DFT results

[HSE] Al8 As7 Sb1 in F-43m, In replacing Al (In_Al), an ordered alloy, on the 16e site with 4 As neighbours at a mean 2.48 Å: distance from the In atom to its nearest neighbour, As (charge 0) = 2.61 Å, displacement of the In atom from the lattice site (charge 0) = 0.02 Å